Calculated properties

monoclinic HfO2 (P21/c), C on O's site next to Ca on Hf's site, charge 0, spin 1, on the O site with 3 Hf at a mean 2.08 Å, about C1 symmetry, nucleus: O with 3 Hf at 2.02 to 2.10 Å, 2.67 Å from the atom with the most spin
functional: PBEsol on HSE06 geometries
remark: the sign means little, as η is near 1
¹⁷O nuclear quadrupole coupling e²Qq/h: -0.61 MHz

clean (111) surface of bixbyite Y2O3, top Y atom (originally bonded to 5 O) carrying 1 CH3COO (the surface has 1 H on its O atoms), lateral cell area of 1.94 nm²
functional: r2SCAN+rVV10
remark: a state may be metastable
atomic charge of Y from Bader analysis: 2.20 e
overall QTAIM (Bader) charge of the ligands: -0.84 e
Y atom outward displacement: 0.03 Å
shortest yttrium–surface bond length: 2.13 Å
number of bonds still linking the Y atom to the surface: 4

a free-standing (111) film of 6 cation layers cut from monoclinic (P21/c) HfO2, bare, doped with 1 Al for Hf and 1 interstitial H per 49 Å² cell, dopants in the second cation layer
functional: r2SCAN+rVV10
remark: this method missed its lab check
dopant segregation energy referenced to the central layers of the film (negative values favour segregation): -0.181 eV per Al

substrate-free Hf0.5Zr0.5O2 film 6 cation layers thick, cut parallel to the (-111) plane of the monoclinic P21/c crystal, Hf and Zr in alternate planes, bare, doped with 1 La for Hf and 1 F for O per 44 Å² cell, dopants in the second cation layer
functional: r2SCAN on r2SCAN+rVV10 geometries
remark: not checked against measurements
solution energy of lanthanum for host + hexagonal La2O3 + HF → La-doped host + monoclinic HfO2 + H2O: 0.114 eV per La
E_vac offset change vs. undoped film (dopant-side face − far face): 0.48 eV

rearranged form of bare β-Ga2O3(010), then modified (O replaced by 2 Cl: 2.9 per nm²), recoil ejection of Cl from the surface, 1.37 nm² slab at 0 K, outermost Cl launched along the outward normal, 1 bond to substrate Ga
functional: r2SCAN+rVV10 on r2SCAN geometries
remark: not checked against measurements
E_removal (neutral Cl to infinite separation, unrelaxed): 4.17 eV

the reaction TiCpCl3(g) + 17/3 SiH2Cl2(g) → TiSi2(s) + 5/3 CH3CCH(g) + 11/3 SiCl2(g) + 4/3 H2(g) + 7 HCl(g)
functional: ωB97M(2) with measured sublimation enthalpies and rev-vdW-DF2's formation energy of the solid
remark: the same calculation in ωB97M-V missed its lab check
enthalpy change of the reaction at 298 K: 13.00 eV

AbC/BcA-stacked ZrSSe over PtSe2 (S, Zr and Se planes from the bottom up), site order bottom to top, uppercase = anion, coherently strained layers
functional: rev-vdW-DF2 with spin-orbit coupling
remark: not checked against measurements
Γ-point valence band edge referenced to the upper vacuum level: -5.780 eV
VBM weight on layer 1 from the bottom: 92 %
VBM weight on layer 2 from the bottom: 8 %
energy of the conduction band bottom at M with the top-side vacuum level set to zero: -5.379 eV
proportion of the conduction-band-edge state localised in layer 1 from the bottom: 2 %
proportion of the conduction-band-edge state localised in layer 2 from the bottom: 98 %

HBr(ads) on (Al,Sc)-terminated Al3Sc(111) with Br preadsorbed at 8.6 nm⁻², simulation cell of 1.16 nm² in the surface plane
functional: optB88-vdW//rev-vdW-DF2
remark: the same calculation in rev-vdW-DF2 missed its lab check on clean surfaces
adsorption energy (negative values indicate binding): -0.26 eV

Si-terminated bare CoSi2(111) surface (outermost trilayer Si-Co-Si), Cl atom (bonded to Mo, and to Si of the surface; one of 2 alike) of intact adsorbed MoOCl4, 0.91 nm⁻² coverage
functional: r2SCAN+rVV10
remark: partly dissociated, with a bond stretched by over 18%; at best metastable, as a reacted form is lower
d(Cl–Mo): 2.59 Å
adsorbate–surface Cl–Si bond length: 2.23 Å
z − z(top heavy atom of the adsorbate-free surface): 2.0 Å

P interstitial in a-Ta50N32O18, atom relaxed after insertion at the largest voids, unweighted mean over sites
functional: r²SCAN
remark: a learned potential made the glass
electrons lost by P at its resting site (Bader analysis): -1.32 e
volume assigned to phosphorus at rest by Bader partitioning of the charge density: 20.3 Å3
m_P at the local minimum: 0 μ_B
minimum interatomic distance to P at its resting site: 2.40 Å

heavily doped ZnSe (F-43m) with 1.56% substitution of Zn by Li ([Li] = 3.4×10²⁰ cm⁻³), without spin-orbit coupling, periodic arrangement of neutral dopant atoms, undoped bulk r2SCAN cell dimensions
functional: TASK on r2SCAN geometries
remark: not checked against measurements
free holes per dopant: 1

a-In-Zn-O (cation ratio In:Zn = 5:1), O atom (of a hydroxyl; neighbours In at 2.23 Å (which has 5 O), In at 2.23 Å (5 O), In at 2.27 Å (6 O); H at 0.988 Å; 0.99 Å from the defect) at interstitial H (charge +1; as a hydroxyl; nearest metals In at 2.6 Å, In at 2.8 Å, In at 2.9 Å, In at 2.9 Å and In at 3.1 Å)
functional: r2SCAN with half a core hole
remark: such values missed their lab check; a learned potential made the glass
defect-induced shift of the same atom's O K-edge onset: 2.44 eV
defect-induced shift of the same atom's O K-edge absorption centroid: 1.57 eV

Zr diffusion along the Σ7 (21-30)[0001] symmetric tilt grain boundary in hcp Ru
functional: r²SCAN
remark: this method missed its lab check; may depend on the cell's width
energy barrier for Zr interstitial or interstitialcy migration along [0001]: 4.02 eV

GaN (P63mc) with Ca on 2.78% of the Ga sites (1.2×10²¹ cm⁻³), periodic array of neutral dopants, at the undoped r2SCAN lattice, no spin-orbit coupling
functional: HSE06 on r2SCAN geometries
remark: not checked against measurements
band velocity relative to the undoped band's, corrected for the dopant array's band folding, valence band, at the level one hole per dopant would reach: 0.96
percentage of spectral weight left in the unfolded valence band at the level reached if each dopant contributed one hole: 82 %
Ca share of the valence band at the Fermi level for one hole per dopant: 0.3 %
percentage of valence-band character on the replaced atom in the pristine host at the Fermi energy set by one hole per dopant: 0.6 %

gaseous AuS, name: gold monosulfide
functional: binary-encounter-Bethe (BEB) theory on G0W0 levels//ωB97X-D3(BJ)
remark: not checked against measurements
maximum total electron ionization cross section σ_max: 10.7 Å²
E(σ_max) for electron-impact ionization: 66 eV

SiO2(101) (α-cristobalite, 4.9 single silanols/nm²), reaction OH* + AcOH → OAc* + H2O (surface group's replacement), periodic cell with a 1.63 nm² cross section
functional: HSE06-D3(BJ)//r2SCAN+rVV10
remark: not checked against measurements
adsorption energy E_ads of the reactant (negative = exothermic): -0.95 eV
overall reaction energy ΔE (isolated reactants → isolated products): -0.05 eV
pre-desorption reaction energy E_rxn (vs. separated reactants): -0.47 eV
gaseous product desorption energy: 0.43 eV